Computed values

At the HSE06 level, Co on Sn's site in rutile SnO2 (P42/mnm) (net spin 2 μB at charge +1 and 1 μB at charge 0) (remark: the spin is unsure) shows a ΔQ (+1/0) of 1.34 amu^½ Å and a max. atomic displacement, +1/0 of 0.04 Å.
At the HISS level, Sc_Si–Cᵢ in 4H-silicon carbide (cubic-like Si lattice site (k), N↑ − N↓ = 1 at charge 0 and 0 at charge -1 (moments in μB), local-minimum but not lowest-energy structure at charge -1) shows a ΔQ (0/-1) of 1.10 amu^½ Å and a max. atomic displacement, 0/-1 of 0.10 Å.
According to HISS, As_Al in α-alumina (total magnetic moment 0 μB for q = -2 and 1 μB for q = -3) (remark: one charge is never the lowest (negative U)) has a ΔQ (-2/-3) of 3.32 amu^½ Å and a max. atomic displacement, -2/-3 of 0.28 Å.
At the r2SCAN level, Os_Al in 2H-aluminum nitride (total magnetic moment 3 μB for q = -2 and 2 μB for q = -3) shows a ΔQ (-2/-3) of 3.44 amu^½ Å and a max. atomic displacement, -2/-3 of 0.23 Å.
According to r2SCAN, Cu_Hf in zircon-type hafnium silicate (total magnetic moment 4 μB for q = +1 and 3 μB for q = 0) (remark: the same atoms are lower as another defect; the spin is unsure; one charge would lose its carrier to a band) has a ΔQ (+1/0) of 0.65 amu^½ Å and a max. atomic displacement, +1/0 of 0.02 Å.
At the HSE06 level, a silicon monovacancy near the interface of Si₂N₂O with the (001) face of silicon (2.3 Å into the Si from interface 1, Si coordination 4) (remark: one site in one model; one charge is only metastable; a nearby site is lower; a lower state of another sort isn't counted; includes a wider rearrangement of the stack; not converged with the cell's size; this method missed its lab check; includes rebonding) shows a ΔQ (0/-2) of 18.0 amu^½ Å.
According to DD-r²SCAN, Sr_Hf in HZO (HfZrO₄) (No. 7) (total magnetic moment 1 μB for q = +1 and 0 μB for q = 0) (remark: the same atoms are lower as another defect) has a ΔQ (+1/0) of 2.89 amu^½ Å and a max. atomic displacement, +1/0 of 0.23 Å.
According to HSE06+D3(BJ), interstitial H near the interface of h-BN on monolayer MoS₂ (3.6 Å into the h-BN from interface 2, bonded to 1 N at charge +1, bonded to 2 B at charge -1) (remark: one site in one model; one charge is only metastable; includes a wider rearrangement of the stack; not converged with the cell's size; this method missed its lab check; includes rebonding) has a ΔQ (+1/0) of 3.8 amu^½ Å.
At the HSE06 level, an O vacancy near the interface of SiO2 on Si(001) (3.1 Å into the amorphous SiO2 from interface 2, at a site bonded to 2 Si) (remark: one site in one model; one charge is only metastable; its rebonding leaves an atom further out short of a bond; the defect moves or rebonds away from this site; this method missed its lab check; includes rebonding) shows a ΔQ (0/-1) of 11.2 amu^½ Å.
At the HSE06 level, interstitial O near the interface of amorphous ZrO2 on amorphous Al2O3 (5.3 Å into the amorphous ZrO2 from interface 1, bonded to 3 Zr at charge +2, bonded to 3 Zr at charge -2) (remark: one site in one model; not converged with the cell's size; its depth differs with its charge; this method missed its lab check; includes rebonding) shows a ΔQ (0/-2) of 15.7 amu^½ Å.
According to HISS, B_N in h-boron nitride (total magnetic moment 1 μB for q = +1 and 0 μB for q = 0) has a ΔQ (+1/0) of 9.56 amu^½ Å and a max. atomic displacement, +1/0 of 1.05 Å.
According to HISS, Hᵢ–Oᵢ in monoclinic hafnium oxide (total magnetic moment 1 μB for q = 0 and 0 μB for q = -1) (remark: one charge is never the lowest (negative U)) has a ΔQ (0/-1) of 3.62 amu^½ Å and a max. atomic displacement, 0/-1 of 0.21 Å.
At the r2SCAN level, Zn_Y in C-type yttrium oxide (Y site type: 6 × O at mean 2.28 Å, spin polarization 0 μB at q = -1 and 1 μB at q = -2) (remark: it has rearranged away from the named sites; one charge is never the lowest (negative U); one charge would lose its carrier to a band) shows a ΔQ (-1/-2) of 8.28 amu^½ Å and a max. atomic displacement, -1/-2 of 0.96 Å.
According to HSE06, an interstitial O atom close to the interface between SiO₂ and 4H-SiC(112̄0) (1.4 Å into the 4H-SiC from interface 1, bonded to 2 Si at charge +2, bonded to 3 Si at charge -2) (remark: one site in one model; one charge is only metastable; includes a wider rearrangement of the stack; the defect moves or rebonds away from this site; this method missed its lab check; includes rebonding) has a ΔQ (0/-2) of 6.5 amu^½ Å.
At the HISS level, S on O's site next to interstitial H in alpha-quartz SiO2 (P3221) (net spin 1 μB at charge 0 and 0 μB at charge -1, in a metastable form at charge 0) (remark: one charge is never the lowest (negative U)) shows a ΔQ (0/-1) of 6.09 amu^½ Å and a max. atomic displacement, 0/-1 of 0.60 Å.
At the HSE06 level, Fe on Al's site in rhombohedral LaAlO3 (R-3c) (net spin 3 μB at charge +2 and 2 μB at charge +1) (remark: the spin is unsure) shows a ΔQ (+2/+1) of 1.66 amu^½ Å and a max. atomic displacement, +2/+1 of 0.07 Å.
According to HISS, P_Si–V_N in beta-silicon nitride (N site type: 3 × Si at mean 1.74 Å, spin polarization 1 μB at q = -1 and 0 μB at q = -2) (remark: one charge is never the lowest (negative U)) has a ΔQ (-1/-2) of 2.96 amu^½ Å and a max. atomic displacement, -1/-2 of 0.39 Å.
According to DD-r²SCAN, a vacancy of Ga next to interstitial H in beta-Ga2O3 (C2/m) (on the Ga site with 4 O neighbours at a mean 1.84 Å, net spin 1 μB at charge +1 and 2 μB at charge 0, in a metastable form at charge +1) (remark: may be a broken-symmetry spin state; one charge is never the lowest (negative U); the spin is unsure) has a ΔQ (+1/0) of 2.52 amu^½ Å and a max. atomic displacement, +1/0 of 0.19 Å.
At the r2SCAN level, Fe on La's site in hexagonal La2O3 (P-3m1) (net spin 6 μB at charge +1 and 5 μB at charge 0) (remark: the spin is unsure) shows a ΔQ (+1/0) of 3.01 amu^½ Å and a max. atomic displacement, +1/0 of 0.16 Å.
According to HSE06, Ge_Si in sinoite (disilicon dinitride oxide) (total magnetic moment 1 μB for q = -1 and 0 μB for q = -2) (remark: one charge is never the lowest (negative U); it has rearranged away from the named sites; the same atoms are lower as another defect) has a ΔQ (-1/-2) of 10.41 amu^½ Å and a max. atomic displacement, -1/-2 of 1.14 Å.
According to DD-r²SCAN, Zn on In's site in bixbyite In2O3 (Ia-3) (on the In site with 6 O neighbours at a mean 2.19 Å, net spin 2 μB at charge +1 and 1 μB at charge 0) (remark: the same atoms are lower as another defect) has a ΔQ (+1/0) of 3.32 amu^½ Å and a max. atomic displacement, +1/0 of 0.27 Å.
At the DD-r²SCAN level, N_O in monoclinic zirconia (O site with Zr coordination number 4 and average bond distance 2.21 Å, supercell moment 1 μB for charge 0, 0 μB for charge -1, metastable atomic arrangement for charge 0) (remark: one charge is never the lowest (negative U)) shows a ΔQ (0/-1) of 2.40 amu^½ Å and a max. atomic displacement, 0/-1 of 0.17 Å.
At the HISS level, Li_Ga–Fᵢ in hexagonal gallium nitride (total magnetic moment 1 μB for q = 0 and 0 μB for q = -1) (remark: the same atoms are lower as another defect) shows a ΔQ (0/-1) of 2.22 amu^½ Å and a max. atomic displacement, 0/-1 of 0.25 Å.
At the HSE06 level, the H interstitial near the amorphous Al₂O₃/bixbyite In₂O₃(001) interface (site 1.3 Å deep in the bixbyite In₂O₃ from interface 2, bound to 1 O (charge +1) or to 1 In (charge -1)) (remark: one site in one model; one charge is only metastable; its depth differs with its charge; this method missed its lab check; includes rebonding) shows a ΔQ (+1/-1) of 7.0 amu^½ Å.